Computed values

DD-PBE0 on HSE06 geometries predicts that Au on a lattice site in cubic diamond (C) (charge -1, spin 1, about C3v symmetry, nucleus: C with 4 C at 1.48 to 1.57 Å, 2.55 Å from the atom with the most spin, mean of 3 alike) has an isotropic ¹³C hyperfine coupling constant of 5.23 MHz, a dipolar part of the ¹³C hyperfine interaction, (A∥ − A_iso)/2 of 0.73 MHz and a ∫(ρ↑ − ρ↓) dV over the atom's Voronoi cell of 0.015 electrons.
PBEsol on HSE06 geometries predicts that the C–C complex (C(Si)–Cᵢ) in 4H-SiC [P6₃mc] (4H polytype, charge -1, spin 1/2, on the quasi-cubic site of Si, about Cs symmetry, nucleus: C with 1 C at 1.51 Å and 3 Si at 1.83 to 1.94 Å, 1.51 Å from the atom with the most spin) has an isotropic ¹³C hyperfine coupling constant of -16.0 MHz, a dipolar part of the ¹³C hyperfine interaction, (A∥ − A_iso)/2 of 2.86 MHz and a ∫(ρ↑ − ρ↓) dV over the atom's Voronoi cell of 0.036 electrons.